First-principles data

## tetragonal SnO2 (P42/mnm) doped with 8.6×10²⁰ cm⁻³ Ce (3.12% of the Sn sites), periodic array of neutral dopants, at the undoped r2SCAN lattice, no spin-orbit coupling
TASK on r2SCAN geometries results
remark: not checked against measurements
mean energy of the Ce f level in the conduction band (above the valence band edge): 3.08 eV
bottom of the Ce f level in the conduction band (above the valence band edge): 2.67 eV
top of the Ce f level in the conduction band (above the valence band edge): 3.59 eV
filling of the Ce f level in the conduction band: 0.0 %
share on Ce of the Ce f level in the conduction band: 92 %